{"formula": "Ca4Po3S", "sg": "Pm-3m", "xc": "r²SCAN", "ρ_calc [g/cm3]": 5.278, "⟨d_NN⟩ [Å]": 3.182, "cell parameter a [Å]": 6.364, "average Ca-site bond length (6 nearest neighbors) [Å]": 3.182}
{"formula": "ZrFe2Ga", "sg": "Fm-3m", "xc": "r²SCAN", "ρ_calc [g/cm3]": 7.606, "⟨d_NN⟩ [Å]": 2.684, "cell parameter a [Å]": 6.198, "average Zr-site bond length (8 nearest neighbors) [Å]": 2.684}
{"formula": "RbLaSe2", "sg": "P-3m1", "xc": "r²SCAN", "ρ_calc [g/cm3]": 4.567, "⟨d_NN⟩ [Å]": 3.165, "cell parameter a [Å]": 4.420, "c-axis lattice parameter [Å]": 8.217, "average Rb-site bond length (6 nearest neighbors) [Å]": 3.542}
{"formula": "Cu2CdSiSSe3", "sg": "Cm", "xc": "HSE", "ρ_calc [g/cm3]": 5.096, "⟨d_NN⟩ [Å]": 2.298, "cell parameter a [Å]": 8.011, "lattice parameter b [Å]": 8.051, "c-axis lattice parameter [Å]": 6.707, "lattice parameter β (conventional cell) [degrees]": 126.1}